Calculations on SrCa$_{4}$CdS$_{6}$ (C2/m) with hybrid DFT (HSE06) yield an average S-site bond length (6 nearest neighbors) of 2.861 angstrom.

With DFT (PBEsol), we obtain for SnGeS2 (Cm) an average S-site bond length (6 nearest neighbors) of 2.785 angstrom.